Calculated properties

* CCHC(CC)CC* → CCHCCC* + C2* on Al/Ru-terminated RuAl(110): r²SCAN+rVV10//rev-vdW-DF2 (remark: the same calculation in rev-vdW-DF2 missed its lab check; the slab's lower magnetic state isn't used) activation barrier from the adsorbed reactant 1.25 eV
* Ta(110) (clean surface), ordered monolayer of the alcohol C8H18O (R-OH → RO* + ½ H2, R = octyl), 4.35 molecules per square nanometre, with 1 in the computational cell: rev-vdW-DF2 (remark: this kind of calculation missed its lab check) monolayer thickness (from the uncoated surface's top atom to the molecules', not counting H) 9.7 Å